Within LDA, Cu2Co in P-3m1 (+1.5% equibiaxial strain in (0001)) is found to have a magnetic moment of 0.48 μB/atom.

Ti3Mo2Ru5 in P4/mmm was studied in MACE-MPA-0 (machine-learned potential), where its lowest zone-centre optic mode frequency (negative when imaginary) equals 33.35 cm^-1.

Within rev-vdW-DF2, GaAlIn2Se6 in R3m (+0.75% axial strain in the [11-20] direction) is found to have a me* of 0.10 m0.

Within PET-MAD-S 1.6 (machine-learned potential), BiSn3Cu4Ba2 in P-4m2 (+2% (100) biaxial strain, out-of-plane dimension fixed) is found to have a strain energy Es of 7.177 meV/atom and a mean in-plane normal stress in the tension-positive convention of 2.299 GPa.

Ag6SbPSe6 in R3 was studied in MS2, where its calculated smallest direct gap equals 1.367 eV.

Cu2P2O7 in P21/c was studied in r2SCAN, where its me* equals 2.25 m0.

Within r2SCAN+D3(BJ), PbH3F in Pnma is found to have an atomic volume of 15.1 Å^3/atom.

Within LDA, Al4AgPt2Ru in Pmmm (remark: doubtful: it includes the strain energy of another functional's geometry) is found to have a ΔHf of -0.70 eV atom⁻¹.

Within MACE-MPA-0 (machine-learned potential), SnGe2SiS8 in P-4 (remark: without LO-TO splitting) is found to have a maximum zone-center phonon frequency (no LO-TO splitting) of 465 cm^-1.

Sn2CdS3 in Cmmm (Cmmm order) was studied in OFR2, where its calculated VBM–CBM gap equals 0.00 eV.

Within PET-OMat-S (machine-learned potential), SnVTi2Se8 in P3m1 (remark: doubtful: it includes the strain energy of another functional's geometry) is found to have a ΔHf of -0.75 eV atom⁻¹.

Within r2SCAN+D3(BJ), YOI in R-3m is found to have an a of 3.904 Å, a cell length c of 32.01 Å, a theoretical density of 5.468 g cm⁻³, a mean nearest-neighbour distance of 2.541 Å, a shortest I–X distance (X in the first shell) of 3.128 Å and a distance from I to its farthest first-shell neighbor of 3.128 Å.